Calculated properties

With harmonic transition-state theory on optB88-vdW//rev-vdW-DF2, we obtain for the reaction Ni(CH2CHCH2)2* → Ni(CH2CHCH2)* + CH2CHCH2* on Ni-terminated δ-Ni2Si(100) (axes b < a < c) precovered with 7.6 H per nm² (supercell area of 1.05 nm²) (remark: the same calculation in rev-vdW-DF2 missed its lab check on clean surfaces' barriers; may be too fast, as any rise to the separated fragments isn't counted) a log10 of the forward rate constant in s⁻¹ at 200 °C of 12.2, a log10 of the forward rate constant in s⁻¹ at 300 °C of 12.3, a log10 of the forward rate constant in s⁻¹ at 400 °C of 12.4 and a log10(reaction probability per collision from the gas) at 300 °C, site blocking by the layer ignored of 0.0.

Calculations on the recoil ejection of Hf from the surface of hydroxylated monoclinic HfO₂(-111) (2.3 terminal and 2.3 bridging OH per nm²) with OH replaced by F at 3.1 per nm² (θ = 0° kick along the outward normal to Hf, anchored by 6 Hf-O and 1 Hf-F bonds, 2.01 Å below the highest atom, 1.31 nm² cell, 0 K) with r2SCAN molecular dynamics (remark: not checked against measurements; may be off, as the trajectory didn't conserve energy well; it passes close to another atom; from the kinematics of one elastic head-on hit from behind, so not a sputtering threshold) yield a He ion energy required to give the threshold recoil in a head-on elastic collision of 276 eV, a Ne ion energy required to give the threshold recoil in a head-on elastic collision of 64.8 eV, an Ar ion energy required to give the threshold recoil in a head-on elastic collision of 39.6 eV, a Kr ion energy required to give the threshold recoil in a head-on elastic collision of 27.2 eV, a Xe ion energy required to give the threshold recoil in a head-on elastic collision of 24.2 eV and a knock-on threshold (incident electron energy) of 981 keV.